With PBE, we obtain for TiVGeSi₃(100) surface in #5 (4.2 Å thick film) an electron work function of 4.4 eV. Calculations on AuCu₂ in #164 with PBE yield a cell parameter a of 2.782 Å and a unit-cell parameter c of 6.429 Å. Calculations on lead incorporated on the gallium sublattice (PbGa) in a sheet of InGaSeTe (1 out of 9) with PBEsol (remark: doubtful) yield an electron work function of 4.8 eV. With LDA, we obtain for a sheet of SnGeBi2Sb2Se8 an enthalpy of formation of -0.2 eV atom⁻¹. Calculations on ordered CoGe₀.₂₅Si₀.₇₅ in #38 with MACE-MPA-0 (machine-learned potential) yield a mean atomic volume of 12 Å³ per atom. Calculations on Br substituting for O (next to 2 Ta and 1 W) in TaWO4 in Cmmm (6.25% Br) with r2SCAN yield an average DOS within approximately ±0.4 eV of the Fermi level of 0.423 states/eV per atom. With r2SCAN, we obtain for neutral copper at an interstitial site (Cuᵢ) in silicon (32-site supercell) (remark: doubtful) a total spin moment ms of the cell of 0.400 Bohr magnetons and a largest atomic spin magnetic moment of 0.036 Bohr magnetons. With PBE, we obtain for phenacite-type germanium nitride(0001) surface (7.7 Å thick film) a calculated lowest direct bandgap of 0.804 eV. With HSE06@PBE, we obtain for Na3Sb in Cmcm (under -1.2% of biaxial strain in the (11-20) plane) a calculated maximum gap around the Fermi energy of 1.173 eV and a calculated energy of the lowest unoccupied state relative to the highest occupied state of 1.173 eV. Experiment gives Na3Sb (hexagonal, Na3As type, P63/mmc) a band gap of 1.1 eV (n-type). Calculations on the neutral selenium vacancy (VSe) (site 2 of 3) in TaWSSe₃ in #156 (24-site supercell) with PBE+D3(BJ) yield an average outward relaxation of the first-neighbor shell around the defect of 0.160 Å and a largest displacement of a host atom of 0.377 Å. Calculations on La₄BiSb₃ in #221 with PBE0 yield a calculated maximum gap around the Fermi energy of 1.069 eV and a calculated energy of the lowest unoccupied state relative to the highest occupied state of 1.069 eV. With PBE, we obtain for RuNiGe₂ in #4 an enthalpy of formation of -0.3 eV atom⁻¹.